Simulation summary

Crystal; Symmetry; Case; Theory; Remark; DOS near E_F (about ±0.4 eV) [states/eV per atom]
Ga2NAs; Pm; neutral arsenic on the nitrogen site (site 2 of 3), 24-atom supercell; HSE; -; 0.045
TiTaC2; P4mm; -; TM; -; 0.283
V3Mo5; Im-3m; neutral vanadium-site vacancy, 32-atom supercell; r²SCAN+SOC; -; 0.732
Ca2TaPt3Si4; C222; substitutional nickel on the platinum site (4-fold site), sublattice concentration 1/9; GGA-PBEsol; -; 0.423
MgScNiCu; F-43m; neutral nickel on the magnesium site, 32-atom supercell; r²SCAN; -; 0.643
theta-tantalum nitride; -; substitutional hydrogen on the nitrogen site, x_H = 5.56%; MS1; -; 0.213
Au7Ag5; C2/m; substitutional zinc on the silver site (next to 5 Ag and 7 Au), sublattice concentration 1/15; HSE; doubtful; 0.202
PdAuBi6; R-3; neutral gold-site vacancy, 32-atom supercell; WC; -; 0.512
Nb6NiAu; Pm-3; -; AM05; -; 1.183
CaMg6Zn6; P6/mmm; -; TASK; -; 0.273
Sr2Ir4SnSb3; P-4m2; neutral Sr vacancy, 30-atom cell; HSE12s; -; 0.421
NbAu2; P6/mmm; -; AM05; -; 0.373
tetragonal Ba2CaReO6; -; substitutional tantalum on the rhenium site, sublattice concentration 1/4; GGA-PBEsol; -; 0.340
LaZnHfAs3; P2_1/m; neutral zinc on the arsenic site (next to 1 Hf, 2 La and 3 Zn), 24-atom supercell; OFR2; -; 0.267
La2ScIr4Ga3; C222; substitutional barium on the lanthanum site, sublattice concentration 1/6; GGA-PBEsol; -; 0.552
PtCu2Al; I-4m2; Ge substituting for Al, 1 in 8; r²SCAN+SOC; -; 0.338